Simulation summary

LaPdBi (space group F-43m), temperature: 300, mass of: La, mass: 227.0; Boltzmann equation in the hybrid HSE06, with La's mass set to 227; direction-averaged lattice thermal conductivity κ_lat at 300 K from the HSE06 phonon BTE with one element's atomic mass altered 3.74 W m⁻¹ K⁻¹; maximum directional κ_lat at T = 300 K from the phonon BTE with HSE06 force constants and an artificial mass for one element 3.74 W m⁻¹ K⁻¹; lowest directional κ_L at 300 K from the HSE06 phonon Boltzmann transport equation with one element's mass modified 3.74 W m⁻¹ K⁻¹; lattice thermal conductivity anisotropy ratio κ_max/κ_min at 300 K (BTE, HSE06, one element's mass changed) 1.00; mean lattice thermal conductivity κ_l at 300 K from HSE06 Boltzmann transport, with all elements monoisotopic and one assigned a different mass 3.79 W m⁻¹ K⁻¹; mean relative phonon linewidth at 300 K (BTE, HSE06, one element's mass changed) 1.10 %